Calculated properties

Within ωB97M-V/SMD//B3LYP-D4, the first transition state in the aqueous cleavage of the Si-N bond of Si(OH)2F-NHSiH3 (a cluster model of silicon nitride) by acid hydrolysis with H3O⁺ (3 further explicit waters, etchant at 1 mol/L, associative path; at this point: Si-O forms) is found to have a Wiberg bond index of the Si–N bond to the leaving group of 0.52, an IAO charge on the central Si atom of 1.94 e, an IAO charge on the leaving N of -0.94 e and a WBI of the forming Si–O bond of 0.20.

Within HSE06 + one-dimensional multiphonon theory, an iridium-on-silicon substitution (IrSi) in beta-Si3N4 (total magnetic moment 0 μB for q = -3 and 1 μB for q = -4) (remark: an unsure charge correction; other routes probably dominate; the repulsion is overstated; such values missed their lab check badly, and real capture can be far faster) is found to have an electron trapping cross-section at room temperature, direct multiphonon mechanism, trap charge -3 before capture of 3.2e-23 cm², an electron trapping cross-section at 450 K, direct multiphonon mechanism, trap charge -3 before capture of 3e-22 cm², an electron capture coefficient Cn at room temperature by direct multiphonon capture, initial charge state -3 of 4.4e-16 cm³/s and a local Arrhenius activation energy of the electron-capture cross-section σn at about 300 K, trap charge -3 before capture of 0.16 eV.

gaseous ZnMe(NMe2) (name: (dimethylamido)(methyl)zinc) was studied in PBE0-D3(BJ)//ωB97X-D3(BJ) (remark: not checked against measurements), where its vertical ionization potential equals 7.40 eV.

gaseous Sb(iPr)Cl2 (name: dichloro(isopropyl)antimony) was studied in ωB97M-V//ωB97X-D3(BJ), where its Sb 5p character of the added electron's orbital in the geometry-optimised anion equals 83 %, its Cl 3p character of the added electron's orbital in the geometry-optimised anion equals 14 % and its RMS radius of the excess-electron orbital in the relaxed anion equals 1.9 Å.

The reaction O-H* + AlMe2(OiPr) → O-AlMe(OiPr)* + CH4 (AlMe2(OiPr) = isopropoxodimethylaluminium) at a full inhibitor layer of acetylacetone (enol) (bound by Hacac + OH* → C5H7O2* + H2O; 3.6 per nm²), less one molecule per cell, on amorphous Al2O3 with 7.2 OH per nm² (1.11 nm² cell, gas at 10 Pa) was studied in transition-state theory on ωB97M-V//r2SCAN+rVV10 (remark: not checked against measurements; one patch of a glass that a learned potential made; the slab has a lower form; with estimated vibrations), where its log k (base 10, k in s⁻¹) for the surface reaction from the adsorbed state at 250 °C equals 3.2.

Within scalar-relativistic PBE0, a single gas-phase pair of neutral O and Mn atoms (lowest electronic state found, classical scattering, repulsive part of the potential, vs. center-of-mass energy) (remark: not checked against measurements) is found to have a momentum-transfer cross section at 100 eV of 1.94 Å², a momentum-transfer cross section at 300 eV of 1.16 Å², a momentum-transfer cross section at 1000 eV of 0.582 Å² and a momentum-transfer cross section at 3000 eV of 0.247 Å².

Within HSE06 on r2SCAN geometries, an O atom (bonded to 1 Ga and 2 Zn at 1.80 to 2.03 Å) in amorphous GaZnO_x (Ga/Zn = 1/1) (pristine, quenched model 2) (remark: such values missed their lab check; a learned potential made the glass) is found to have a NQCC C_Q for ¹⁷O of 5.21 MHz.

[Ni(C3H2O4)2(H2O)2]²⁻ dissolved in water (octahedral, triplet, ligand bound by 4 carboxyl O; ligand, in any protonation state: malonate) was studied in B3LYP-D4/C-PCM with no outer waters, where its highest harmonic vibrational frequency equals 3830 cm-1.

The oxygen self-interstitial neighboring a phosphorus-on-silicon substitution (O(i)–P(Si)) in alpha-quartz SiO2 in P3_221, #154 (most stable configuration of each charge state) was studied in hybrid DFT (HSE06) (remark: not checked against measurements), where its lowest diagonal component of the elastic dipole tensor in its principal axes, for charge state -1 and a Fermi level at the valence band edge (positive if it swells the crystal) equals -4.1 eV, its intermediate principal value of the elastic dipole tensor (positive = expansive) for charge state -1, Fermi level at the VBM equals 5.1 eV and its most positive principal value of the elastic dipole tensor for charge state -1, Fermi level pinned at the VBM (positive for an expansive defect) equals 6.2 eV.

Within a collision-limit estimate on CCSD(T)//PBE0-D3(BJ), the gas-phase reaction [GaMeCl2]2 → 2 GaMeCl2 (remark: not checked against measurements) is found to have an upper bound on log10(k∞/s⁻¹) at 200 °C of 8.1, an upper bound on log10(k∞/s⁻¹) at 300 °C of 10.0 and an upper bound on log10(k∞/s⁻¹) at 400 °C of 11.3.

Within LAK on r2SCAN geometries, an O atom (bonded to 1 In, 1 Ga and 1 Zn; 2.43 Å from the defect) at interstitial H (charge -1; as a hydroxyl; nearest metals In at 2.6 Å, In at 2.7 Å, Zn at 2.8 Å, Ga at 2.8 Å and Zn at 3.2 Å) in amorphous multicomponent oxide with In, Ga and Zn cations in a mole ratio of 2:1:1 (remark: such values missed their lab check; a learned potential made the glass; it may ionize in a larger cell; metals trap two of the electrons, and in HSE06 such forms are almost never as stable as charge +1) is found to have a NQCC C_Q for ¹⁷O of 4.84 MHz.

Within ωB97M-V/SMD//B3LYP-D4, the first intermediate in the aqueous cleavage of the Si-O bond of SiH3-OH by HF2⁻ (3 further explicit waters, etchant at 1 mol/L, associative path; at this point: adduct) is found to have a Wiberg bond index of the Si–O bond to the leaving group of 0.43, an IAO charge on the central Si atom of 1.06 e, an IAO charge on the leaving O of -0.80 e and a WBI(Si–F, new bond) of 0.43.

the bond scission of adsorbed AlH(CH3O) that gives AlH* and CH3O* on the Al-terminated (110) surface of Al3Ta was studied in harmonic transition-state theory on optB88-vdW//rev-vdW-DF2 (remark: the same calculation in rev-vdW-DF2 missed its lab check on barriers; the saddle has no imaginary mode on a rigid slab), where its base-10 logarithm of the forward reaction rate constant in s⁻¹ at 200 °C equals 6.2, its base-10 logarithm of the forward reaction rate constant in s⁻¹ at 300 °C equals 7.3, its base-10 logarithm of the forward reaction rate constant in s⁻¹ at 400 °C equals 8.1 and its lg(k_rev/s⁻¹) at 300 °C, site-normalised, unit coverages equals 12.7.

Within LAK on r2SCAN geometries, R3m-phase InGaZnO4 doped on the Zn site at Zr/(Zr + Zn) = 25 at.% (3.1×10²¹ Zr atoms/cm³) (non-SOC calculation, crystal with distinct Ga and Zn layers, ordered array of charge-neutral dopants, undoped lattice constants from r2SCAN) (remark: not checked against measurements) is found to have a v_doped/v_undoped (band velocity at the Fermi surface, supercell folding corrected) of 0.93, a Fermi-surface spectral weight of the unfolded band of 84 %, a Zr character of the band at the Fermi surface of 6.5 % and a Fermi-surface band character from the original atom on the dopant site, before substitution of 2.0 %.

One impact of a neutral 25 eV Ar atom on bare Cu(111) surface (incidence: normal, impact parameters: 0.71 Å and 1.90 Å (two first-layer Cu atoms), slab temperature: 0 K, depth origin: topmost host atom, positive downward) was studied in r2SCAN molecular dynamics (remark: one trajectory, not a mean), where its projectile dNN (t = 1.2 fs) equals 3.99 Å, its projectile dNN (t = 7.1 fs) equals 3.35 Å, its projectile dNN (t = 13 fs) equals 2.72 Å, its projectile dNN (t = 19 fs) equals 2.10 Å, its projectile dNN (t = 25.4 fs) equals 1.55 Å and its projectile dNN (t = 28.6 fs) equals 1.45 Å.

Within r2SCAN+rVV10, perovskite SrTiO3 with 1 Zr for Ti in 4 formula units ((001) film at +2% biaxial strain, space group P1, pseudocubic axes a ≤ b) (remark: this method missed its lab check; for one orientation of the dopants; the cell is polar, so this may be a frozen ferroelectric's response; r2SCAN+rVV10 missed a lab check of how strain shifts anatase's soft mode; omits the quantum motion that keeps real SrTiO3 non-polar) is found to have a soft-mode frequency (E ∥ a) of 159 cm-1, a soft phonon frequency for polarization along b of 56 cm-1, a wavenumber of the soft transverse optical phonon polarised along c of 118 cm-1, a soft-mode dielectric strength normalised to the sum over all polar phonons (E ∥ a) of 0.15, a ratio of the soft-mode dielectric strength to the ionic permittivity along b of 0.20 and a ratio of the soft-mode dielectric strength to the ionic permittivity along c of 0.37.